Simulation summary

crystal; symmetry; method; result
orthorhombic Ba5PtAu2O; Cmc21; r²SCAN; volume 34.7 Å³/atom
hexagonal Hf4Ti3; P63/m; r²SCAN; "states at Fermi level with spin-orbit coupling 0.86 per eV per atom; cohesive energy with spin-orbit coupling 5.40 eV/atom"
alpha-calcium chromite; -; r2SCAN+U; "elastic constant (C11) 288 GPa; elastic constant (C12) 59.2 GPa; elastic constant (C13) 89.7 GPa; elastic constant (C22) 269 GPa; elastic constant (C23) 68.4 GPa; elastic constant (C33) 289 GPa"
hexagonal Y3Ni11Ge4; P63/mmc; r²SCAN; volume 14.0 Å³/atom